DFT results

| Formula | Symmetry | System | Functional | Remark | ΔE_sub [eV] |
|---|---|---|---|---|---|
| thortveitite (Sc2Si2O7) | - | Ti incorporated on the Si sublattice (TiSi), 1 out of 8 | r2SCAN meta-GGA | - | -0.4 |
| trigonal ZrHf2Ba3O9 | P-3m1 | Cl incorporated on the O sublattice (ClO) (next to 1 Hf and 1 Zr), 1 out of 18 | r2SCAN meta-GGA | doubtful | 4.5 |
| chalcopyrite ZnSnP2 | I-42d | As substituting for Zn, 1 in 8 | HSE06 hybrid DFT | doubtful: it includes the strain energy of another functional's geometry | 3.5 |
| orthorhombic GeSi2 | Pmna | Co incorporated on the Si sublattice (CoSi) (next to 4 Si), 1 out of 16 | DFT (PBEsol) | - | 1.4 |